Crystal  Space group  Case  Method  Remark  Ni-rich equilibrium activation enthalpy of diffusion via V_Ni, with its most stable site as the zero of energy [eV]  Q (V_Ni mechanism, equilibrium, Si-rich, from the most stable site) [eV]
Ni3Si  Pm-3m  dissolved Mn, rich limits set by the pure elements or spontaneous vacancies, ignoring other compounds  optB86b-vdW on r2SCAN geometries  the same calculation in r2SCAN missed its lab check; this route is in doubt  2.95  1.93